DFT results

With LDA, we obtain for polar Pca2₁ HfO2 with cation-site Ta and anion-site N fractions of 12.5% and 6.25% respectively (fully relaxed Hf28Ta4O60N4 supercell, one special quasi-random structure) (remark: not checked against measurements) a polycrystalline bulk modulus in the Hill approximation of 245 GPa and a shear modulus (Voigt–Reuss–Hill average) of 122 GPa.

With r2SCAN, we obtain for the (111) twin boundary in C54 TiSi2 (with a the shortest axis and c the longest) a distance from the centre of the largest interstitial void to the nearest atomic nucleus of 1.95 Å.

Calculations on gaseous GeH3Me (name: methylgermane) with binary-encounter-Bethe (BEB) theory on Hartree-Fock orbitals with an ωB97M-V threshold (remark: not checked against measurements) yield a total EI cross section (100 eV) of 7.12 Å², a total EI cross section (200 eV) of 5.38 Å², a total EI cross section (500 eV) of 3.03 Å² and a total EI cross section (1000 eV) of 1.80 Å².

With r2SCAN-D4//ωB97X-D3(BJ), we obtain for the gas-phase dissociative ionization e⁻ + i-Si4H10 → SiH(SiH3)2 + SiH3⁺ + 2 e⁻ (remark: not checked against measurements) a thermodynamic energy threshold E_thr at 0 K of 11.26 eV.

Calculations on the reaction Mo(CO)6 → Mo(CO)5* + CO* at a full inhibitor layer of ethanol (bound by EtOH → C2H5O* + ½ H2; 6.7 per nm²), less one molecule per cell, on clean W(110) surface (surface cell area 1.48 nm²) with r2SCAN+rVV10 (remark: not checked against measurements; the inhibitors move aside, over an unknown barrier; the reference layer relaxed to a lower form; the top may be a constrained point on the way into the layer) yield a ΔE_TS (vs. separated reactants) of 1.22 eV and an inhibitor-induced shift in transition-state energy (inhibited minus uninhibited surface, each at its best site) of 6.82 eV.

Calculations on non-crystalline Rh80Al20 (liquid-quenched) with r2SCAN on PBEsol geometries (remark: one sample is partly crystalline; a learned potential made the glass) yield a Rh share of the Fermi-level PDOS (approx.) of 100 % and an Al share of the Fermi-level PDOS (approx.) of 0.0 %.

Calculations on a Zn atom (bonded to 4 O; 3.03 Å from the defect) at interstitial H (charge +1; as a hydroxyl; nearest metals Zn at 2.6 Å, In at 2.8 Å, Zn at 2.8 Å, In at 2.9 Å and Ga at 3.0 Å) in a-InGaZnO (In:Ga:Zn = 5:1:3) with r2SCAN (remark: not checked against measurements; a learned potential made the glass; includes a lasting rearrangement of the glass; without the cell's charged background, about 0.2 eV higher per unit of positive charge; with the core hole its sign may differ) yield an initial-state ΔBE(Zn 1s) vs. the Zn mean in the defect-free film of 0.01 eV and an initial-state Zn 1s core-level shift (CLS) from the same atom's binding energy in the pristine structure of 0.03 eV.

Calculations on a Zn atom (with a share of the trapped electrons; neighbours O at 1.93, 1.95 and 2.02 Å; nearest metal In at 2.64 Å; 2.88 Å from the defect) at interstitial H (charge -1; as a hydroxyl; nearest metals Zn at 2.4 Å, Zn at 2.6 Å, Zn at 2.7 Å, Zn at 2.7 Å and Zn at 2.9 Å) in In-Zn-O in the amorphous phase (In:Zn at. ratio 1:1) with LAK on r2SCAN geometries (remark: such values missed their lab check; a learned potential made the glass; it may ionize in a larger cell; metals trap two of the electrons, and in HSE06 such forms are almost never as stable as charge +1; includes a lasting rearrangement of the glass) yield a C_Q (e²qQ/h) of ⁶⁷Zn of 10.9 MHz and an electric field gradient asymmetry parameter of 0.24.

Calculations on vacancy-compensated Sr-doped Pca2₁ HfO2, Sr on 3.12% of cation sites and vacancies on 1.56% of O sites (ε_xx = ε_yy = -1% referred to the polar phase's (111) plane, this phase's own lowest-energy orientation, one SQS realization, Hf31SrO63) with r2SCAN (remark: not checked against measurements) yield a relative energy (polar Pca2_1 film = 0) of 0.0 meV per formula unit.

With r2SCAN on r2SCAN+rVV10 geometries, we obtain for an O atom (in CHO2; bonded to C, and to Hf of the surface) of reacted HCOOH (split into CHO2 (on Hf) and H (on O)) on HfO2(-111) (monoclinic, hydroxylated, 2.3 terminal OH + 2.3 bridging OH + 2.3 H2O per nm²) (adsorption density 0.76 nm⁻²) (remark: other products may be lower) an O Bader charge (ground state) of -1.25 e, a Bader charge of O with the core hole (hole charge included) of -0.72 e and a Bader electron gain ΔN of the adsorbate in response to core ionization (overestimates the transferred charge) of 0.19.

With r2SCAN+rVV10, we obtain for Ge in place of Zr at the 180° domain wall on (010) in polar orthorhombic (Pca21) ZrO2 (with the tetragonal pattern kept and the polar layers in register, charge 0, defect at (0, 0, 0) of the non-polar parent's cell, one defect per 54 Å² of wall, wall moving with oxygen staying in its cation tetrahedron) (remark: not checked against measurements) an activation energy for motion of an equal area of pristine domain wall of 0.096 eV.

With HSE06, we obtain for the chlorine-vacancy pair (ClO–VO) in α-Al2O3 in R-3c (lowest formation energy configuration for each q) (remark: the supercell may bias an open shell's anisotropy; not checked against measurements) a (+1/0) charge transition level above the VBM at -1.5% hydrostatic volume change of 6.755 eV, a (+1/0) charge transition level above the VBM at +1.5% hydrostatic volume change of 6.582 eV, a defect level E(+1/0) − E_v, (001) biaxial strain of -2% of 6.729 eV, a defect level E(+1/0) − E_v, (001) biaxial strain of +2% of 6.318 eV, a (+1/0) charge transition level above the VBM at -1% strain under uniaxial stress along [100], most favorable defect orientation of 6.679 eV and a (+1/0) charge transition level above the VBM at +1% strain under uniaxial stress along [100], most favorable defect orientation of 6.603 eV.